First-principles data

LiNi2Sn (Fm-3m) (r2SCAN structure) was studied in r2SCAN + spin-orbit coupling (remark: the lattice has imaginary phonons at 295 K in one or more functionals), where its ballistic conductance per area (across the (001) plane) equals 0.999 ×10¹⁵ S/m², its ballistic conductance per area (across the (110) plane) equals 1.01 ×10¹⁵ S/m² and its ballistic conductance per area (across the (111) plane) equals 1.04 ×10¹⁵ S/m².
the reaction Si2H6* → SiH3SiH2* + H* on Mo(110) precovered with 7.1 F per nm² (1.12 nm² cell) was studied in harmonic transition-state theory on rev-vdW-DF2 (remark: this method missed its lab check on clean surfaces' barriers; the layer rearranges into a higher form than its reference, and a lower one may exist; an adsorbate has partly split; an adsorbed state may be short-lived; it may split as it lands; the barrier may be far too high, as the path may not begin at the reactant's lowest pose), where its log10 of the forward rate constant in s⁻¹ (200 °C) equals 10.0, its log10 of the forward rate constant in s⁻¹ (300 °C) equals 10.7 and its log10 of the forward rate constant in s⁻¹ (400 °C) equals 11.2.